| compound | symmetry | method | remark | magnetization M [μ_B/atom] |
|---|---|---|---|---|
| AlLiRb2As2 | Pmma, no. 51 | HSE06+D3 | - | 0.00 |
| Al14Zr4Ba4Te | P4/mmm, no. 123 | r²SCAN | the magnetic order is undecided | 0.02 |